First-principles data

| Crystal | Case | Theory | Remark | Result |
|---|---|---|---|---|
| α-cristobalite SiO2(101) with 4.9 single silanols per nm² | reaction O-Zr(NEtMe)3* + H → O-Zr(NEtMe)2(NMeCHMe)* + H2 (hydrogen abstraction by a radical; following O-H* + Zr(NEtMe)4 → O-Zr(NEtMe)3* + HNEtMe; the grafted Zr is bonded to one O and one OH of the surface), 1.63 nm² cell | r²SCAN+rVV10 | not checked against measurements; the saddle may be that of another motion | activation barrier (from the adsorbed state) 0.02 eV; transition-state energy (relative to the separated reactants) -0.08 eV; reverse barrier (from the adsorbed products) 0.77 eV; overall barrier (largest rise from any state to a later one, desorption included) 0.03 eV |
| Br-Ge(100) surface (2×1, 1 Br on each dimer atom) | etch step (*Ge)2(*GeBr)GeBr + H2O(g) → (*Ge)2(*GeBr)Ge(OH) + HBr(g) (H2O replacing Br), 1.28 nm² cell | rev-vdW-DF2//r²SCAN+rVV10 | r2SCAN+rVV10 missed its lab check on barriers | activation barrier (from the adsorbed state) 1.08 eV; transition-state energy (relative to the separated reactants) 0.62 eV; reverse barrier (from the adsorbed products) 0.19 eV; overall barrier (largest rise from any state to a later one, desorption included) 1.18 eV |
| Si(100)-(2×1), with one H on each dimer atom | reaction Si-H* + PO(OMe)3 → Si-PO(OMe)2* + MeOH (ligand exchange on a hydrogen-ended surface), 1.18 nm² cell | rev-vdW-DF2//r²SCAN+rVV10 | not checked against measurements | activation barrier (from the adsorbed state) 2.51 eV; transition-state energy (relative to the separated reactants) 2.02 eV; reverse barrier (from the adsorbed products) 2.09 eV; overall barrier (largest rise from any state to a later one, desorption included) 2.51 eV |
| β-Si3N4(0001) slab with 6.0 NH2 and 6.0 NH surface sites per nm² | reaction Al-N-H* + AlCl3 → Al-N-AlCl2* + HCl (next cycle's ligand exchange; following N-H* + AlMe3 → N-AlMe2* + CH4 and then N-AlMe2* + NH3 → N-AlMe(NH2)* + CH4 and then N-AlMe(NH2)* + NH3 → N-Al(NH2)2* + CH4; the grafted Al is bonded to one N and two NH2 of the surface), 1.50 nm² cell | r²SCAN+rVV10 | this method missed its lab check on barriers | activation barrier (from the adsorbed state) 0.91 eV; transition-state energy (relative to the separated reactants) -1.88 eV; reverse barrier (from an intermediate) 0.18 eV; overall barrier (largest rise from any state to a later one, desorption included) 1.79 eV |
| hydroxylated monoclinic HfO2(-111) with 2.3 terminal and 2.3 bridging OH/nm² | reaction O-H* + ZrCl4 → O-ZrCl3* + HCl (first ligand exchange), 1.31 nm² cell | rev-vdW-DF2//r²SCAN+rVV10 | r2SCAN+rVV10 missed its lab check on barriers; a lower path may exist; other bonds change too | activation barrier (from the adsorbed state) 1.06 eV; overall barrier (largest rise from any state to a later one, desorption included) 1.08 eV |